DFT results

crystal  space group  system  method  remark  result
LaVO$_{4}$  P4/nbm  (100) slab, 8.6-Å-thick slab  HISS  -  computed smallest direct gap 5.217 eV
Cu$_{2}$C$_{3}$S$_{3}$  P$\bar{1}$  point defect Sn$_{S}$ (site 2 of 3), 1 in every 12 substituted  DFT (PBEsol)  -  density of states within about 0.4 eV of the Fermi level 0.240 states/eV per atom
La$_{3}$Ni$_{3}$Ge$_{2}$  Cmcm  (010) slab, 10.3-Å-thick slab  HSE06 hybrid DFT  doubtful: it includes the strain energy of another functional's geometry  surface energy 0.84 J/m²
CaLaYAg  P4mm  -  r2SCAN meta-GGA  -  density of states within about 0.2 eV of the Fermi level 1.243 states/eV per atom
MnPd$_{9}$Au$_{2}$  P4/mmm  point defect Cu$_{Au}$, 1 in every 4 substituted  DFT (PBEsol)  -  density of states within about 0.4 eV of the Fermi level 1.078 states/eV per atom; largest spin moment on one atom 3.933 μB
BaIrGa$_{2}$  P6$_{3}$/mmc  (10$\bar{1}$0) slab, 11.1-Å-thick slab  r2SCAN meta-GGA  -  surface energy 0.99 J/m²
LaPd4Sn6  I-42m  (001) surface, 15.0 Å film  DFT (PBEsol)  -  work function 4.32 eV
MgCuSi  P31m  neutral point defect Mg$_{Si}$ (next to 3 Cu and 6 Mg), supercell of 27 atoms  r2SCAN meta-GGA  -  density of states within about 0.4 eV of the Fermi level 0.336 states/eV per atom
Mg$_{6}$Pt$_{5}$Ag  P2/m  (001) slab, 20.5-Å-thick slab  HSE06 hybrid DFT  doubtful: it includes the strain energy of another functional's geometry  surface energy 1.29 J/m²
Cu$_{3}$PS$_{2}$Se$_{2}$  Pmn2$_{1}$  -  AK13  -  computed widest gap near the Fermi level 1.015 eV; computed gap between filled and empty levels 1.015 eV
ordered CdS$_{0.2}$Se$_{0.8}$  I$\bar{4}$m2  (100) slab, 8.5-Å-thick slab  HISS  -  computed band gap 2.63 eV
PdAgF$_{6}$  P$\bar{1}$  point defect Cl$_{F}$ (site 1 of 6), 1 in every 36 substituted  r²SCAN+rVV10  doubtful: it includes the strain energy of another functional's geometry  substitution energy 1.18 eV
SnSb$_{2}$Te$_{4}$  R$\bar{3}$m  point defect Ru$_{Sb}$, 1 in every 8 substituted  HSE06 hybrid DFT  doubtful: it includes the strain energy of another functional's geometry  substitution energy 0.35 eV
Co$_{2}$AlSi$_{2}$  P$\bar{3}$m1  point defect Zn$_{Al}$, 1 in every 9 substituted  WC  -  density of states within about 0.4 eV of the Fermi level 0.366 states/eV per atom
WC-type ZrSe  -  neutral point defect Se$_{Zr}$, supercell of 54 atoms  DFT (PBEsol)  -  density of states within about 0.4 eV of the Fermi level 0.281 states/eV per atom
ordered SrPd$_{2}$P$_{1.5}$Sb$_{0.5}$  P$\bar{4}$m2  point defect Cd$_{Sb}$, 1 in every 4 substituted  r²SCAN+SOC  -  substitution energy 0.24 eV
TaNb4  I4/m  Sc substituting for Ta, 1 in 5  r²SCAN+SOC  -  density of states within about 0.4 eV of the Fermi level 1.339 states/eV per atom
NpCuPO  P4/nmm  -  HSE06 hybrid DFT  -  density of states within about 0.2 eV of the Fermi level 0.094 states/eV per atom; spin polarisation near the Fermi level 75.31 %; largest spin moment on one atom 2.667 μB
La2RhPt3Si4  P-4m2  -  PET-OMAD-S (machine-learned potential)  -  elastic constant C44 70.79 GPa; Poisson's ratio (Hill average) 0.343
Al2SeSTe  Cc  -  HSE06 hybrid DFT  -  volume 27.2 Å³ per atom
Mg$_{5}$Si$_{3}$  Fmmm  point defect Al$_{Si}$ (5-fold site), 1 in every 12 substituted  r2SCAN meta-GGA  -  substitution energy 0.70 eV
TaPt$_{6}$Ga  P4/mmm  neutral point defect Ta$_{Ga}$, pure-element reservoirs, 32-atom supercell  HSE06 hybrid DFT  doubtful: it includes the strain energy of another functional's geometry  formation energy 0.24 eV
Ba2AuN2  C2/c  (010) surface, 6.4 Å film  r2SCAN meta-GGA  -  density of states within about 0.2 eV of the Fermi level 0.671 states/eV per atom
TaV$_{2}$Mn$_{3}$  P4/mmm  neutral point defect B$_{i}$, supercell of 24 atoms  r2SCAN meta-GGA  -  density of states within about 0.4 eV of the Fermi level 0.460 states/eV per atom
ZrTeS$_{2}$  Pm  -  HSE06+D3(BJ)  doubtful: it includes the strain energy of another functional's geometry  formation energy -1.22 eV per atom
Mn$_{3}$Sn  P6$_{3}$/mmc  -  r2SCAN meta-GGA  doubtful  volume 16.6 Å³ per atom
Zn$_{4}$Hf$_{3}$SnO$_{12}$  P$\bar{1}$  -  r2SCAN meta-GGA  doubtful  hole mass (harmonic mean over directions) 1.089 m_e
15R-ZnS  -  point defect As$_{S}$ (site 1 of 5), 1 in every 15 substituted  r2SCAN meta-GGA  -  substitution energy 2.79 eV
Co2SnGe  P21/c  -  r2SCAN meta-GGA  -  bulk modulus 144 GPa
1T-SiTe2  P-3m1  Pb substituting for Si, 1 in 9  MS-B86bl  doubtful: it includes the strain energy of another functional's geometry  substitution energy 0.00 eV
BaSrSi  F$\bar{4}$3m  (110) slab, 5.5-Å-thick slab  DFT (PBEsol)  -  surface energy 0.48 J/m²
PdAu2Cu2Zn2  -  (001) film, about 12 Å thick (on the ordered crystal's own axes), with In for the outermost Au  DFT (PBEsol)  -  work function 4.32 eV